First-principles data

Q: What does PBE give for Mg2Cd2ZnHg3Te8 (Cm)?
A: The orientationally averaged effective hole mass (harmonic average) is 0.119 m_0 and the alloy formation enthalpy from the Pmm2 parent compounds MgCdHg2Te4 and MgCdZn2Te4 is 1.605 meV atom⁻¹.

Q: What does PBEsol give for In3GaScAlN6 (Cm, no. 8) (remark: doubtful)?
A: The orientationally averaged effective hole mass (harmonic average) is 0.493 m_0.

Q: What does GLLB-SC give for NaCl-type barium telluride?
A: The orientationally averaged effective hole mass (harmonic average) is 0.431 m_0.

Q: What does GLLB-SC give for a sheet of ZrGeTe4 (Cmc21) (1 layer)?
A: The orientationally averaged effective hole mass (harmonic average) is 0.200 m_0.

Q: What does LDA give for ordered Ga0.75Al0.25Sb (Amm2, no. 38) (remark: doubtful: the gap is so narrow that the bands may be inverted)?
A: The orientationally averaged effective hole mass (harmonic average) is 0.048 m_0.

Q: What does PBE+U give for Sr2TiSnO6 (Fm-3m, no. 225) (remark: doubtful)?
A: The orientationally averaged effective hole mass (harmonic average) is 1.125 m_0.

Task: estimate the vdW-DF-cx result for chalcopyrite magnesium germanium phosphide.
Answer: orientationally averaged effective hole mass (harmonic average) 0.265 m_0

Task: estimate the PBEsol result for vacancy-ordered double perovskite rubidium hexachloropalladate (Fm-3m, no. 225) (remark: doubtful).
Answer: orientationally averaged effective hole mass (harmonic average) 1.487 m_0